Crystal	Symmetry	Case	Theory	Result
Sn2GeSi	R3m	+2.4% uniaxial strain along [11-20]	PET-MAD-S 1.6 (machine-learned potential)	energy relative to the unstrained cell 2.622 meV/atom; uniaxial stress, positive in tension 1.296 GPa
copper	-	biaxial ε_∥ = +1%, (001) plane	DFT-PBE	mean Fermi velocity 10.85 10⁵ m/s; energy relative to the unstrained cell 0.893 meV/atom; mean in-plane stress, positive in tension 1.188 GPa